First-principles data

crystal & space group & system & measured & theory & result \\
\hline
rhombohedral Mg$_6$As$_3$Bi & R-3m & - & - & PET-OMat-S (machine-learned potential) & Hill shear modulus 18.20 GPa; Hill-averaged Young's modulus 47.75 GPa; elastic stiffness coefficient c$_{11}$ 77.25 GPa; elastic stiffness coefficient c$_{12}$ 29.02 GPa; elastic stiffness coefficient c$_{13}$ 33.88 GPa; elastic stiffness coefficient c$_{33}$ 44.75 GPa \\
Al2O3 & R-3 & +2% uniaxial strain along [0001] & unstrained Al2O3 (alumina): static permittivity = 9.9 (ceramic) & PBEsol & low-frequency dielectric constant 9.4 \\